First-principles data

rev-vdW-DF2//r2SCAN+rVV10 run on clean InN (10-10), reaction CBr4(g) → CBr3* + Br* (dissociative adsorption; CBr3 goes to the In atom and Br to the N atom) at two bonded surface atoms (bare In and bare N), 1.61 nm² cell (remark: not checked against measurements) finished: adsorption energy before reaction (negative if bound) = -1.09 eV, reaction energy with the separated reactants as the zero of energy, to the product = -1.69 eV
rev-vdW-DF2 run on MoBr on Si-terminated Mo3Si(110) with 8.9 O atoms per nm² preadsorbed, 1.35 nm² cell (remark: the surface itself rearranges; the layer rearranges into a lower form than its reference) finished: q_Bader(ads) = 0.11 e, work function shift upon adsorption = 0.01 eV, harmonic ν_max of the adsorbate = 299 cm⁻¹
r2SCAN+rVV10 run on amorphous SiO_x (x = 1.75) in a supercell of composition Si40O70, one N2 molecule, at one cell's bottleneck, in a ring of 7 Si and 7 O atoms, centred 1.9 Å from the nearest atom of the undisturbed glass, closest contact N to O 2.51 Å (remark: not checked against measurements; the glass is a bond-switching model) finished: gas permeation barrier, taken as the maximum insertion energy along the easiest path through the glass with respect to the free gas = 1.21 eV, diffusion barrier (highest point on the lowest-barrier path through the glass, relative to the lowest-energy site) = 1.46 eV, ZPE correction to the permeation barrier = 0.06 eV
HSE06 on r2SCAN geometries run on amorphous Ga-Zn mixed oxide with a molar Ga-to-Zn ratio of 2:1, Ga atom (bonded to 4 O; 3.69 Å from the defect) at interstitial H (charge -1; as H on metal; nearest metals Ga at 1.6 Å, Zn at 1.8 Å, Ga at 2.9 Å, Ga at 3.2 Å and Zn at 3.2 Å) (remark: such values missed their lab check; a learned potential made the glass; usually not the lowest form at this charge) finished: gallium-71 quadrupolar coupling C_Q = 16.1 MHz
r2SCAN ΔSCF on r2SCAN+rVV10 geometries run on bare Ge(100), with buckled dimers (p(2×2)), As atom (bonded to 3 H, and to Ge of the surface) of intact adsorbed AsH3, coverage 0.78 per nm² (remark: not checked against measurements; at best metastable, as a reacted form is lower) finished: XPS chemical shift of As 3d5/2 vs. As bonded to 3 H in AsH3(g) = -0.69 eV, ΔBE_initial(As 3d5/2) vs. As bonded to 3 H in AsH3(g) = 2.16 eV, screening term in ΔEB(As 3d5/2) relative to As bound to 3 H in AsH3(g) = -2.85 eV
ωB97X-D3(BJ) run on product complex of the gas-phase protolysis MoHCp(CO)3 + N2H4 → MoH(NH2NH)(CO)3 + CpH, singlet finished: H-C internuclear distance for the bond formed in going from reactants to products = 1.10 Å, bond order (Mayer) of the H–C bond formed on going from reactants to products = 0.90
binary-encounter-Bethe (BEB) theory on G0W0 levels//ωB97X-D3(BJ) run on gaseous HfH2F2, name: difluorodihydridohafnium (remark: not checked against measurements) finished: Maxwellian electron-impact ionization rate coefficient at Te = 2 eV = 1e-16 m³/s, Maxwellian electron-impact ionization rate coefficient at Te = 3 eV = 1.1e-15 m³/s, Maxwellian electron-impact ionization rate coefficient at Te = 5 eV = 7.9e-15 m³/s, Maxwellian electron-impact ionization rate coefficient at Te = 10 eV = 4.5e-14 m³/s
r2SCAN-D4/SMD//B3LYP-D4 run on acidic Si–O hydrolysis (cluster: SiF3-OSiH3, model for: SiO2, etchant: aq. H3O⁺), 2 further explicit waters, etchant at 1 mol/L, associative path (remark: this method missed its lab check; in ωB97M-V/SMD it lies below a neighboring minimum, so is no barrier from that side; probably too high, as the hydronium must stay beside the bond) finished: free energy at 25 °C of the third activated complex (cleavage of the Si-O bond) with the separated reactants taken as zero = 62.1 kJ/mol
HISS run on HfZrO4 (hafnium zirconium oxide) in Pc, No. 7, vacancy-Mg pair (Va_O–Mg_Hf), on the O site with 2 Hf + 1 Zr neighbours at a mean 2.11 Å, net spin 0 μB at charge +2 and 1 μB at charge +1 (remark: a lower electronic state was found; one charge is never the lowest (negative U); one vibration describes it poorly; the carrier changes its orbital on the way; such barriers missed their lab check, and real ones can be far lower) finished: non-radiative electron-capture barrier by Marcus theory, starting from charge state +2 = 0.03 eV
DFT (PBEsol) run on hydroxylated α-cristobalite SiO2(101) (single silanols, 4.9 OH/nm²), band of the O-H stretch of OH bonded to Hf (the highest in wavenumber of 3 such; one mode per cell) at the reacting site before the step Hf-O-H* + TiCl4 → Hf-O-TiCl3* + HCl (earlier: HfCl4 binds at O-H and loses Cl as HCl, then H2O replaces the grafted group's Cl with OH, releasing HCl (three times)), 1.6 nm² cell finished: average length of the bonds undergoing the stretching vibration = 0.964 Å
TASK run on near-interface V_Si at the polar faces of 4H-SiC under nitrided SiO2, 3.8 Å into the 4H-SiC from interface 2, the C face, (000-1), of 4H-SiC against nitrided SiO2, at a site bonded to 4 C (remark: one site in one model; a metastable level in HSE06; the defect moves or rebonds away from this site; its rebonding leaves an atom further out short of a bond; the same calculation in HSE06 missed its lab check) finished: (+1/0) charge transition level above the VBM of 4H-SiC = 1.96 eV
DD-r2SCAN run on ZnO (zinc oxide), Pt-on-Zn substitution, net spin 2 μB at charge +2 and 1 μB at charge +1 (remark: the spin is unsure; the carrier changes its orbital on the way; such barriers missed their lab check, and real ones can be far lower) finished: non-radiative electron-capture barrier by Marcus theory, starting from charge state +2 = 0.45 eV, classical activation energy for hole capture at charge +1, from the CC diagram = 0.02 eV, non-radiative hole-capture barrier by Marcus theory, starting from charge state +1 = 0.00 eV
CCSD(T)//ωB97X-D3(BJ) run on gas-phase DEA reaction HfF4(PH3) + e⁻ → HfF3(PH3) + F⁻ (remark: not checked against measurements) finished: reaction threshold energy from thermochemistry at 0 K = 3.70 eV
LAK on r2SCAN geometries run on amorphous In-Zn mixed oxide with a molar In-to-Zn ratio of 5:1, O atom (bonded to 3 In and 1 Zn; 3.16 Å from the defect) at interstitial H (charge +1; as a hydroxyl; nearest metals In at 2.5 Å, In at 2.6 Å, In at 2.7 Å, In at 2.8 Å and In at 3.2 Å) (remark: such values missed their lab check; a learned potential made the glass) finished: ¹⁷O quadrupolar coupling constant C_Q = -2.06 MHz
r2SCAN molecular dynamics run on rearranged form of fluorinated β-Ga2O3(010), with terminal F and bridging F, recoil ejection of O from the surface, kick along the outward normal to the O atom, which has 3 O-Ga bonds to the surface and lies 1.75 Å below the highest atom, 1.37 nm² cell at 0 K, one trajectory after a recoil of 9.664 eV finished: O rise (t = 5.08 fs) = 0.54 Å, O rise (t = 10.68 fs) = 1.07 Å, O rise (t = 16.34 fs) = 1.51 Å, O rise (t = 25.75 fs) = 2.03 Å, O rise (t = 38.05 fs) = 2.54 Å, O rise (t = 53.85 fs) = 3.04 Å
optB88-vdW on rev-vdW-DF2 geometries run on bare GaN(10-10), ordered monolayer of the thiol C12H10S (R-SH → RS* + H*, R = biphenyl-4-yl, H* on a surface anion), 4.06 molecules per nm², 2 per cell (remark: this kind of calculation missed its lab check; such changes were mostly too negative) finished: work function change upon coating (vacuum level shift, no band bending) = -0.66 eV
harmonic transition-state theory on rev-vdW-DF2 run on reaction Co(Me-amd)2* → Co(CH3NC(CH2)NCH3)(Me-amd)* + H* on Si-terminated CoSi2(111) precovered with 16.1 Si per nm², 1.49 nm² cell, Me-amd: N,N'-dimethylacetamidinate (remark: this method missed its lab check on clean surfaces' barriers; may be too fast, as any rise to the separated fragments isn't counted) finished: log10 of the forward rate constant in s⁻¹ at 200 °C = -1.3, log10 of the forward rate constant in s⁻¹ at 300 °C = 1.0, log10 of the forward rate constant in s⁻¹ at 400 °C = 2.7, log10 of the fraction of gas-phase collisions with the surface that lead to reaction at 300 °C = 0.0
HISS run on rutile TiO2 in P42/mnm, No. 136, Re-on-Ti substitution, net spin 3 μB at charge 0 and 4 μB at charge -1 (remark: the spin is unsure; depends on the cell's size; this method missed its lab check) finished: (0/-) CTL above the VBM = 3.40 eV, (0/-) CTL below the CBM = 0.76 eV
DD-r2SCAN run on AlN (aluminum nitride), Ir-on-Al substitution, net spin 1 μB at charge -3 and 0 μB at charge -4 (remark: an unsure charge correction; such values missed their lab check) finished: vertical optical ionization energy, electron to the conduction band, initial charge state -4 = 1.34 eV, Eem^vert (h⁺ capture, initial q = -4) = 5.31 eV
rev-vdW-DF2 run on Si at a subsurface interstitial site of W(100), 1.2 Si atoms/nm², most stable site 2.15 to 4.3 Å deep (remark: metastable, as a structure with a displaced host atom lies over 1 eV lower) finished: height of Si relative to the top atomic plane of the clean surface = -4.54 Å, Si–W nearest-neighbour distance = 2.17 Å, Si Bader charge = 0.02 e
ωB97M-V/C-PCM//B3LYP-D4 run on oxidation of GeH3-H at the Ge-H bond by aqueous H2O2 in the presence of NH3, 3 further explicit waters, etchant at 1 mol/L, its parts already together, one-step oxidation (remark: this method missed its lab check; probably too high, as this functional overestimates saddles with a long O-O bond) finished: Gibbs energy of the transition state relative to the separated reactants (Ge-O forms, H-O forms, Ge-H breaks, O-O breaks and H transfer, 25 °C) = 179.1 kJ/mol
PBEsol ΔSCF on r2SCAN+rVV10 geometries run on amorphous HfO2 with 6.7 F atoms/nm², surface F atom (bonded to 2 Hf; 1.6 Å below the adsorbate-free surface's top heavy atom) beside intact adsorbed WF6, coverage 0.84 per nm² (remark: its lab check passed, but had no case like this; one small patch, and a learned potential made the glass; the surface is metastable, as it has a lower form; a bond of the surface opens) finished: BE(F 1s) relative to E_vac of the surface prior to adsorption (single-line experimental calibration) = 690.95 eV
transition-state theory with Eckart tunneling on ωB97M-V//ωB97X-D3(BJ) run on gas-phase proton-transfer reaction Mo(OH)3Cl2 + H2O → Mo(OH)4Cl + HCl (remark: this method missed its lab check on rates) finished: log10 of the high-pressure-limit rate constant (cm³ molecule⁻¹ s⁻¹) at 100 °C = -16.7, log10 of the high-pressure-limit rate constant (cm³ molecule⁻¹ s⁻¹) at 200 °C = -16.1, log10 of the high-pressure-limit rate constant (cm³ molecule⁻¹ s⁻¹) at 300 °C = -15.7, log10 of the high-pressure-limit rate constant (cm³ molecule⁻¹ s⁻¹) at 400 °C = -15.3
PBEsol on HSE06 geometries run on A-La2O3, Ni-on-La substitution, charge -2, spin 1/2, about C1 symmetry, nucleus: La with 7 O at 2.33 to 2.98 Å, 3.51 Å from the atom with the most spin, mean of 2 alike finished: Voronoi atomic spin population ρ = 0.002 electrons